- Ti2MoSi (P42/mmc): r²SCAN calculated energy band gap 0.00 eV
- GaBP2 (P3m1), +2% uniaxial strain along [1-100]: r²SCAN calculated energy band gap 0.51 eV
- Cu₂In₂MgS₅ (Cm), +4.5% (010) biaxial strain, out-of-plane dimension fixed: GGA-PBEsol calculated energy band gap 0.00 eV
- Al₂Co₃Cu (P4mm), (001) in-plane biaxial strain of -3%: r²SCAN calculated energy band gap 0.00 eV